MAX-phase V2GeC
functional: r2SCAN meta-GGA
wavelength of the reflectance dip: 750 nm
dip reflectance: 50 %

V3PtC (R-3m)
functional: r2SCAN meta-GGA
wavelength of the reflectance dip: 500 nm
dip reflectance: 50 %